First-principles data

According to r²SCAN+SOC, Ag8Ga (space group #139) has a volume of 17 Å³ per atom.
According to DFT-r2SCAN, Ga2Al5Sb7 (space group R3m) (-1% biaxial strain in the (0001) plane) has a lattice constant a of 4.321 Å, a lattice constant c of 75.12 Å, a density of 4.620 g/cm³, a mean distance to the nearest neighbour of 2.655 Å, a shortest distance from Ga to its first shell of neighbours of 2.649 Å and a longest distance from Ga to its first shell of neighbours of 2.658 Å.
According to DFT-r2SCAN, NbW (space group Amm2) (+0.8% uniaxial strain along [001]) has a volume of 17 Å³ per atom.
According to PET-MAD-S 1.6 (machine-learned potential), BaRh2Sn (space group #194) ((10-10) plane strained biaxially by -1%) has an energy relative to the unstrained cell of 1.178 meV/atom and a mean in-plane stress, positive in tension of -0.805 GPa.